Calculated properties

crystal; space group; experiment; theory; calculated bandgap [eV]
Nb3B2; P4/mbm; band gap = 0 eV (metallic, no gap); r2SCAN; 0.00
KZn4As3; R-3m; -; HSE06; 0.68
half-Heusler ZrIrAs; F-43m; -; HSE06; 1.13
ordered Li2CuSb0.5As0.5; I-42d; -; HSE06; 1.13